Computed values

DD-r2SCANH run on RbBC4N4 [I41/a], substitutional Ge impurity at the B site, 1 of 4 replaced finished: net spin magnetic moment per cell = 1 Bohr magnetons
PBEsol+DMFT run on CsCl-type CoSi [Pm-3m], substitutional Pd impurity at the Co site, 1 of 16 replaced finished: highest long-lived on-site d-electron moment in the paramagnetic (PM) phase = 0.271 Bohr magnetons, highest instantaneous on-site magnetic moment of the d electrons = 1.324 Bohr magnetons
PET-OMAD-S (machine-learned potential) run on rhombohedral Bi2Se3 [R-3m], Sc substituting for Bi, 1 in 14 (remark: doubtful: it includes the strain energy of another functional's geometry) finished: energy of substitution = -3.0 eV
LDA run on ordered LuSe0.25S0.75 [Pm-3m] finished: DOS within ~0.4 eV of EF = 0.410 states/eV per atom